Computed values

bare monoclinic ZrO2(-111), O atom (in C12H10Co2O6; bonded to C, and to Zr of the surface; O-C 1.15 Å, O-surface Zr 2.55 Å) of reacted dicobalt hexacarbonyl tert-butylacetylene (rearranged), coverage 0.75 per nm² / r2SCAN ΔSCF on r2SCAN+rVV10 geometries (remark: not checked against measurements; other products may be lower; less sure, as electrons probably drifted into a level that the hole pulls down) / core-level O 1s binding-energy shift (relative to O bonded to C in gaseous CCTBA): -0.18 eV / final-state (screening) part of the O 1s shift (relative to O bonded to C in gaseous CCTBA): -1.18 eV
HfO2/SiO2 on Si(001), O atom (bonded to 3 Hf at 1.98 to 2.16 Å; 1.6 Å from the defect's centre; 0.9 Å into the amorphous HfO2 from the SiO2/HfO2 interface nearest the channel's upper face) at an O vacancy (charge 0; 1.6 Å into the amorphous HfO2 from the SiO2/HfO2 interface nearest the channel's upper face) in a stack / PBEsol ΔSCF on HSE06 geometries (remark: atoms' shifts narrowly missed their lab check; one small model of the interface; atoms move off their sites; the defect has rebonded away from its first site; a final state kept from drawing electrons into an empty level; includes this model's interface dipole) / ΔEB(O 1s) relative to the average inside the defect-free amorphous SiO2 on the upper channel surface: -1.37 eV / O 1s shift, initial-state part, relative to the mean line inside the defect-free amorphous SiO2 on the upper face of the channel: -0.14 eV / final-state (core-hole screening) term of the O 1s binding-energy shift relative to the average line in the amorphous SiO2 on the channel's top face without the defect: -1.23 eV
Al2O3/Al0.25Ga0.75N(0001), O atom (bonded to 3 Al at 1.82 to 1.85 Å; 1.5 Å from the defect's centre; 3.7 Å into the amorphous Al2O3 from the interface at the Ga face (0001) of Al0.25Ga0.75N) at an O vacancy (charge +2; 2.7 Å into the amorphous Al2O3 from the interface at the Ga face (0001) of Al0.25Ga0.75N) in a stack / HSE06 ΔSCF (remark: atoms' shifts narrowly missed their lab check; one small model of the interface; the glass has partly ordered) / O 1s BE shift (reference: mean peak position inside the amorphous Al2O3, defect absent): 1.38 eV
amorphous In-Zn oxide (In:Zn = 1:3), O atom (neighbours Zn at 1.90 Å (which has 4 O), Zn at 1.95 Å (4 O), Zn at 1.97 Å (4 O), Zn at 2.05 Å (4 O)), defect-free, quenched sample 7 / LAK ΔSCF on r2SCAN geometries (remark: not checked against measurements; a learned potential made the glass) / O 1s XPS binding energy shift vs. the mean over O atoms in the defect-free film: 0.02 eV